DFT results

Q: What does r²SCAN+U give for RhFeMgO4 (#91)?
A: The bulk modulus is 193 GPa.

Task: estimate the r²SCAN+rVV10 result for Bi12InPt4 (#204).
Answer: bulk modulus 78 GPa

Q: What does r²SCAN+U give for Ni3TiP4O16 (#6)?
A: The bulk modulus is 65 GPa.

Q: What does DFT (r2SCAN) give for In4AsS3 (#139)?
A: The bulk modulus is 69 GPa.

Task: estimate the DFT (r2SCAN) result for Gd2CF2 (#164).
Answer: bulk modulus 119 GPa

Q: What does DFT (r2SCAN) give for CuPd3Ca2As4 (#115)?
A: The bulk modulus is 98 GPa.

Q: What does DFT (r2SCAN) give for Mg3MoPd12 (P4/mmm)?
A: The bulk modulus is 157 GPa.

Task: estimate the r²SCAN+rVV10 result for BiAgP2S6 (#2).
Answer: bulk modulus 29 GPa

Q: What does DFT (r2SCAN) give for ZnFe3Hf4 (#123)?
A: The bulk modulus is 138 GPa.

Task: estimate the DFT (r2SCAN) result for CrLaOS2 (#62).
Answer: bulk modulus 98 GPa

Task: estimate the DFT (r2SCAN) result for CaC2-type CeC2.
Answer: bulk modulus 82 GPa

Task: estimate the r²SCAN+rVV10 result for Y3La5As8 (#166).
Answer: bulk modulus 76 GPa